When SbNbO4 (stibiocolumbite, Pna21) is measured, the density is 5.728 g/cm³ (calculated from X-ray cell). Within DFT-r2SCAN, SbNbO4 in No. 14 (initialized in the P21/c phase) is found to have an a of 7.617 Å, a lattice parameter b of 5.384 Å, a c of 8.360 Å, a crystallographic density Dx of 5.504 g/cc, an average nearest-neighbour interatomic distance of 1.915 Å and a β (conventional cell) of 101.2 °.
CdHgZnSe3 in Imm2 (-1.5% uniaxial strain along [100]) was studied in MACE-MPA-0 (machine-learned potential), where its E(ε) − E(0) equals 0.885 meV per atom and its axial stress under uniaxial loading (tensile positive) equals -0.671 GPa.
Within SevenNet-0+D3(BJ) (machine-learned potential), Ca2SrSnF8 in No. 99 (remark: without LO-TO splitting) is found to have a highest Γ-point phonon frequency of 490 cm⁻¹.
tetragonal lead titanium oxide ([001] axis strained by +3.6%, remaining dimensions unchanged) was studied in GW (G0W0@PBE), where its calculated minimum direct band gap equals 4.469 eV.
AuCu9Ga2 in No. 156 (-1.6% (0001) biaxial strain) was studied in DFT-PBE, where its density of states N(E) averaged over approximately EF ± 0.4 eV equals 0.320 states/eV per atom and its average in-plane stress (tensile positive) equals -3.194 GPa.
half-Heusler TiNiGe was studied in DFT-r2SCAN, where its B0 equals 162 GPa.
Si2CGe in Pm was studied in DFT-PBEsol, where its density of states N(E) averaged over approximately EF ± 0.4 eV equals 0.132 states/eV per atom.
Within DFT-PBEsol, In3GaAl2Sb6 in No. 115 is found to have a formation energy from the elements of -0.08 eV atom⁻¹.
Within MACE-MPA-0+D3(BJ) (machine-learned potential), Ca5As3H in No. 193 (+1% (0001) biaxial strain) is found to have an atomic volume of 22.6 Å³ per atom.
CaTiCl5 in No. 15 (uniaxially strained by -0.75% along [001]) was studied in DFT-PBEsol, where its atomic volume equals 25.6 Å³ per atom.
InAl2P3 in No. 156 was studied in DFT (LDA), where its formation energy from the elements equals -0.45 eV atom⁻¹.
When Ni (phase not stated) is measured, the band gap is 0 eV (a metal, no gap). Ni (nickel) in No. 191 was studied in DFT-PBEsol, where its calculated band gap Eg equals 0.00 eV.
PbCdSb4O12 in No. 162 was studied in SevenNet-l3i5 (machine-learned potential), where its lowest optical phonon frequency at Γ (imaginary shown as negative) equals 57.97 cm⁻¹.
Within DFT-PBEsol, Li4SiO4 (tetralithium orthosilicate) in No. 2 is found to have a calculated band gap Eg of 4.83 eV.
Within revPBE, β-NiGa (cell parameters taken from NiAl) is found to have a density of states N(E) averaged over approximately EF ± 0.2 eV of 0.447 states/eV per atom, a Fermi-surface average of vF of 7.132 10⁵ m/s and a maximum atom-resolved spin moment of 0.000 μ_B.
InGa4AlN6 in Cm (+2% biaxial strain in the (010) plane) was studied in DFT-PBEsol, where its electron effective mass m* equals 0.15 m_e.